Calculated properties

## MnFe2MgN [P4/mmm], (001)-plane biaxial strain: -1%
PBEsol+DMFT results
long-time d-shell moment in the paramagnet (maximum over sites): 1.995 Bohr magnetons
largest instantaneous d-shell magnetic moment: 2.628 Bohr magnetons

## Mn4CoPtNi4 [P4/m], (001) plane strained biaxially by +3%, remaining dimensions unchanged
PBEsol+DMFT results
remark: not the ground state
long-time d-shell moment in the paramagnet (maximum over sites): 3.562 Bohr magnetons
largest instantaneous d-shell magnetic moment: 3.719 Bohr magnetons